## gaseous BiPh2, name: diphenylbismuth
ωB97M-V//ωB97X-D3(BJ) results
Bi 6p contribution to the hole orbital after ionisation without geometry relaxation: 84 %
C 2p contribution to the hole orbital after ionisation without geometry relaxation: 16 %
root-mean-square orbital radius r_rms of the electron removed by vertical ionization: 2.2 Å

## orthorhombic CuS (Cmcm), r2SCAN structure, axes a < b < c
r2SCAN meta-GGA results
ballistic conductance per unit area across the (111) plane: 0.412 ×10¹⁵ S/m²

## an isolated pair of neutral S and Xe atoms, lowest electronic state found, relative to the separate atoms
scalar-relativistic Hartree-Fock results
remark: not checked against measurements
pair interaction energy at an interatomic distance of 1.2 Å: 81.89 eV
pair interaction energy at an interatomic distance of 1.3 Å: 56.03 eV
pair interaction energy at an interatomic distance of 1.4 Å: 37.93 eV
pair interaction energy at an interatomic distance of 1.5 Å: 25.50 eV
pair interaction energy at an interatomic distance of 1.6 Å: 17.12 eV
pair interaction energy at an interatomic distance of 1.8 Å: 7.869 eV

## H-terminated Si(100)-(2×1) (one H per dimer atom), band of the symmetric Mo-Cl stretch of Cl bonded to Mo (mixed with the motion of the slab's own bonds; one mode per cell) at the reacting site after the step Si-H* + MoCl5 → Si-MoCl4* + HCl, slab model with a cell area of 1.2 nm²
DFT (PBEsol) results
remark: not checked against measurements; the product may have lower forms; less sure, as it couples to atoms that were held
IR intensity per cell with the field normal to the surface: 11 km/mol

## surface reaction MoO2Br2_ads → MoOBr2_ads + O_ads on Mo(110) with 10.7 × 10¹⁴ cm⁻² of preadsorbed NH, periodic surface cell of 1.12 square nanometres
RPBE//rev-vdW-DF2 results
remark: the layer rearranges into a higher form than its reference, and a lower one may exist; no saddle, and the path may rise further
top of the proposed energy profile, referenced to the adsorbed reactant: 0.95 eV
apparent activation energy along the proposed path, relative to the reactant in the gas phase: -0.14 eV

## bare TiN(100) surface, reaction RuCp2 → C10H9Ru* + H* (by C-H scission, with the H going to the surface's N; RuCp2 = bis(cyclopentadienyl)ruthenium) at a full inhibitor layer of ethanol (bound by EtOH → C2H5O* + ½ H2; 6.7 per nm²), surface cell area 1.78 nm², p = 10 Pa
transition-state theory on optB88-vdW//r2SCAN+rVV10 results
remark: not checked against measurements; from a constrained structure, not a true saddle; with estimated vibrations
log10 of the rate constant from the adsorbed state in s⁻¹ at 250 °C: -28.9

## nickel monoaluminide (Pm-3m), P bound to the Ni vacancy
RPBE on rescaled r2SCAN geometries results
remark: not checked against measurements
log10 of the vacancy concentration per host atom required to trap 50% of the P at 100 °C: -36.6
log10 of the vacancy concentration per host atom required to trap 50% of the P at 400 °C: -20.1
log10 of the vacancy concentration per host atom required to trap 50% of the P at 800 °C: -12.5

## gaseous Cr(PF3), name: (trifluorophosphine)chromium
B2GP-PLYP-D3(BJ)//ωB97X-D3(BJ) results
remark: the quintet is spin-contaminated, so the true gap may differ much
quintet electronic energy relative to the septet: 0.47 eV

## non-crystalline HfO2 with 6.7 surface OH groups per square nanometer, tricarbonyl(trimethylenemethane)ruthenium adsorbed on a full inhibitor layer of acetylacetone (enol) (bound by Hacac + OH* → C5H7O2* + H2O; 3.3 per nm²), 1.19 nm² periodic slab model
transition-state theory on optB88-vdW//r2SCAN+rVV10 results
remark: not checked against measurements; one patch of a glass that a learned potential made; with estimated vibrations
lg(k_des/s⁻¹), molecular desorption, T = 150 °C: 10.3
lg(k_des/s⁻¹), molecular desorption, T = 250 °C: 11.7
lg(k_des/s⁻¹), molecular desorption, T = 350 °C: 12.6

## gaseous Ru(dmbd)(CO)2, name: dicarbonyl(2,3-dimethylbutadiene)ruthenium
binary-encounter-Bethe (BEB) theory on Hartree-Fock orbitals with an ωB97M-V threshold results
remark: not checked against measurements; Hartree-Fock's electronic state may differ from DFT's
total electron impact ionisation cross-section at 8 eV: 0.0348 Å²
total electron impact ionisation cross-section at 10 eV: 0.458 Å²
total electron impact ionisation cross-section at 12 eV: 1.47 Å²
total electron impact ionisation cross-section at 15 eV: 3.42 Å²
total electron impact ionisation cross-section at 20 eV: 8.06 Å²
total electron impact ionisation cross-section at 30 eV: 15.8 Å²

## Si dangling bond with one Ge, one O and one Si neighbour near the interface of HfO2/SiO2 on (001)-oriented Si0.75Ge0.25 strained to Si, 0.6 Å into the Si0.75Ge0.25 from interface 1, the upper (001) face of Si0.75Ge0.25 against SiO2, total charge 0, reaction: Si• + HF → Si-F + H
RPBE + transition-state theory with a kT/h prefactor results
remark: one path at one site in one model; the released atom ends up bonded, not free; the reactants have a lower arrangement; not checked against measurements
log10 of the zero-point-energy-corrected forward reaction frequency in Hz (s⁻¹) at 125 °C: 4.0
log10 of the zero-point-energy-corrected forward reaction frequency in Hz (s⁻¹) at 400 °C: 7.9

## solid Pt(C9H5F5NO)2 (C9H5F5NO has SMILES [O-]C(=Cc1ccccn1)C(F)(F)C(F)(F)F), molecular crystal, space group P21/c, 2 formula units per primitive cell, hypothetical packing copied from the Pd analogue
r2SCAN-D4//rev-vdW-DF2 results
remark: the same calculation in rev-vdW-DF2 missed its lab check on differences between like compounds
static-lattice sublimation energy: 152.9 kJ mol⁻¹
latent heat of sublimation at 298 K, estimated by subtracting 2RT from the static energy: 148.0 kJ mol⁻¹
D4 dispersion correction to the static sublimation energy: 97.3 kJ mol⁻¹

## isolated neutral Au–Tl diatomic system, head-on impact, CM-frame energies, lowest electronic state obtained
scalar-relativistic CCSD(T) results
remark: not checked against measurements; lacks spin-orbit coupling, which matters here
turning-point distance for a collision energy of 1 eV: 2.046 Å
turning-point distance for a collision energy of 3 eV: 1.965 Å
turning-point distance for a collision energy of 10 eV: 1.803 Å
turning-point distance for a collision energy of 30 eV: 1.593 Å
turning-point distance for a collision energy of 100 eV: 1.320 Å

## amorphous ternary oxide containing indium and gallium in a mole ratio of 3 to 1, Ga atom (bonded to 4 O; 3.14 Å from the defect) at interstitial H (charge -1; as H on metal; nearest metals In at 1.8 Å, In at 1.9 Å, Ga at 3.1 Å, In at 3.2 Å and In at 3.4 Å)
r2SCAN meta-GGA results
remark: not checked against measurements; a learned potential made the glass; usually not the lowest form at this charge; includes a lasting rearrangement of the glass; without the cell's charged background, about 0.2 eV higher per unit of positive charge; with the core hole its sign may differ
ΔEB(Ga 1s, initial state) with respect to the pristine-film Ga average: -0.33 eV
initial-state gallium 1s core-electron binding energy minus that of the same atom without the defect: -0.12 eV

## rock salt AlN with B on 16.7% of the cation sites, stress-free, one quasi-random Al40B8N48 cell
DFT (PBEsol) results
remark: the same calculation in r2SCAN+rVV10 missed its lab check
total energy difference with respect to the wurtzite phase: 338.5 meV per formula unit

## β-Si3N4(0001) with F and NH coverages of 6.0 and 6.0 nm⁻², respectively, etch step (*N)SiF3 + *Si-F → *N-*Si + SiF4(g), where the two that stay were already bonded before the step (SiF4 leaving, with a neighbour's F; once the site has reacted with 2 HF), in-plane supercell area: 1.50 nm2
ωB97M-V//r2SCAN+rVV10 results
remark: r2SCAN+rVV10 missed its lab check on desorption
reaction energy to the separated products: 3.27 eV

## gaseous Ni(CO)(PH3), name: carbonyl(phosphine)nickel
ωB97M-V without VV10//ωB97X-D3(BJ) results
remark: not checked against measurements
mean static electronic polarisability: 11.8 Å3

## amorphous In-Ga-Zn oxide (In:Ga:Zn = 5:1:6), In atom (bonded to 5 O; to 6 O without the defect; 2.83 Å from the defect) at interstitial H (charge -1; as H on metal; nearest metals In at 1.9 Å, In at 1.9 Å, In at 2.8 Å, Zn at 3.0 Å and Zn at 3.2 Å)
HSE06 on r2SCAN geometries results
remark: such values missed their lab check, which had only other elements; a learned potential made the glass; usually not the lowest form at this charge
QCC C_Q for In-115: 255 MHz

## 6R-CaGe2 (R-3m), r2SCAN structure
LAK + Boltzmann transport with a constant relaxation time results
remark: the same calculation in r2SCAN missed its lab check on Hall coefficients for a constant mean free path; the mean Hall coefficient's sign depends on the scattering that is assumed
normal Hall coefficient at 295 K (low field along a, negative for n-type conduction): 118 ×10⁻¹⁰ m³/C
ordinary Hall resistivity per unit field ρH/B at 295 K for weak B along c (negative for electron-like conduction): 52.5 ×10⁻¹⁰ m³/C
ordinary ⟨RH⟩ (295 K, B → 0, orientation average): 96.4 ×10⁻¹⁰ m³/C

## RuOF(ads) → RuF(ads) + O(ads) on the Ru(0001) surface
r2SCAN+rVV10//rev-vdW-DF2 results
remark: the same calculation in rev-vdW-DF2 missed its lab check
activation energy from the adsorbed reactant: 0.28 eV

## gas-phase dissociative ionization e⁻ + GeCl3(NEt2) → GeCl3 + NEt2⁺ (rearranged) + 2 e⁻
B2GP-PLYP-D3(BJ)//ωB97X-D3(BJ) results
remark: not checked against measurements
thermochemical threshold Eth(0 K): 8.21 eV

## elementary step CH2CHCH2* + * → CH2CH* + CH2* on Si-terminated NiSi2(111)
RPBE//rev-vdW-DF2 results
activation energy from the adsorbed reactant: 1.95 eV

## the gas-phase ligand exchange Ti(CH3)Cl3 + BH3 → TiH(CH3)Cl2 + BH2Cl
collision-limit rate theory on ωB97M-V//ωB97X-D3(BJ) results
remark: not checked against measurements; no saddle was found, and the real rate may be far lower; the pair may be trapped as a complex
upper limit to log₁₀ k at 100 °C (high-pressure limit, k in cm³ molecule⁻¹ s⁻¹): -19.5
upper limit to log₁₀ k at 200 °C (high-pressure limit, k in cm³ molecule⁻¹ s⁻¹): -17.0
upper limit to log₁₀ k at 300 °C (high-pressure limit, k in cm³ molecule⁻¹ s⁻¹): -15.4
upper limit to log₁₀ k at 400 °C (high-pressure limit, k in cm³ molecule⁻¹ s⁻¹): -14.2

## amorphous InGaZnO4 quenched at 270 K/ps, O atom (bonded to 2 In and 1 Zn; 3.76 Å from the defect) at interstitial H (charge -1; as a hydroxyl; nearest metals Ga at 2.3 Å, Ga at 2.6 Å, In at 2.9 Å, Ga at 2.9 Å and Zn at 3.0 Å)
r2SCAN meta-GGA results
remark: such values missed their lab check; a learned potential made the glass; metals trap two of the electrons, and in HSE06 such forms are almost never as stable as charge +1; includes a lasting rearrangement of the glass
¹⁷O quadrupolar coupling constant C_Q: 5.66 MHz
EFG asymmetry parameter η: 0.17

## amorphous ternary oxide containing indium and gallium in a mole ratio of 1 to 5, O atom (bonded to 1 In and 2 Ga at 1.85 to 2.10 Å), defect-free quenched configuration #2
r2SCAN with semicore states results
remark: such values missed their lab check; a learned potential made the glass
¹⁷O quadrupolar coupling constant C_Q: 4.75 MHz

## single Al adatom at a B-type step on Al(111) with 50% Si in the edge row, at every other site
transition-state theory on r2SCAN+rVV10 results
remark: this method missed its lab check on barriers; the added element's arrangement is assumed
terrace hopping rate per path at 25 °C: 3.3e+10 s⁻¹
terrace hopping rate per path at 100 °C: 8.6e+10 s⁻¹

## gas-phase reaction SiMe2(OMe)2 + H2O → SiMe(OH)(OMe)2 + CH4
CCSD(T)//PBE0-D3(BJ) results
enthalpy change of the reaction at 298 K: -114.2 kJ mol⁻¹

## NH2OH + Si(OH)4 reaction yielding Si(OH)3(ONH2) + H2O in water, solutes in molecular (undissociated) form, 1 M in pure water, implicit solvation only
r2SCAN-D4/SMD//B3LYP-D4 results
remark: checked against only a few measurements
free energy of reaction ΔGr (T = 25 °C): 13.9 kJ mol⁻¹

## gaseous CoMe(CO)3⁻, doublet, anion of: tricarbonyl(methyl)cobalt
ωB97X-D3(BJ) results
length of the shortest bond between central Co and ligand C: 1.785 Å
longest centre–ligand distance r_max(Co–C): 2.047 Å
minimum C-Co-C angle: 100 degrees
largest C–Co–C bond angle: 124 degrees

## an O vacancy with added 2 H near the interface of amorphous HfO2 on amorphous InGaZn4O7, 0.2 Å into the amorphous HfO2 from interface 1
HSE06 hybrid DFT results
remark: one site in one model; the passivant doesn't stay bonded at the defect; the defect moves or rebonds away from this site
total spin magnetic moment (q = +4): 0.00 μB

## bare AlN(10-10), band of the antisymmetric deformation of CH3 bonded to Si (mixed with the antisymmetric deformation of CH3 bonded to Al and Si; 4 modes per cell) at the reacting site after the step SiMe3(NMe2) → SiMe3* + NMe2*, slab model with a cell area of 0.9 nm²
DFT (PBEsol) results
remark: the product may have lower forms
harmonic vibrational frequency (intensity-weighted average): 1371 cm-1

## reaction Cu(acac)2* → Cu(CH3C(O)CHC(CH2)O)(acac)* + H* on Al-terminated θ-CuAl2(001) precovered with 5.5 CH3 per nm², 1.83 nm² cell, acac: acetylacetonate
harmonic transition-state theory on optB88-vdW//rev-vdW-DF2 results
remark: the same calculation in rev-vdW-DF2 missed its lab check on clean surfaces' barriers; a bond is so stretched that an adsorbate may be little more than its pieces; the layer rearranges into a higher form than its reference, and a lower one may exist; the surface itself rearranges; may be too fast, as any rise to the separated fragments isn't counted
log10 k_fwd (s⁻¹) at 200 °C: 3.5
log10 k_fwd (s⁻¹) at 300 °C: 5.2
log10 k_fwd (s⁻¹) at 400 °C: 6.3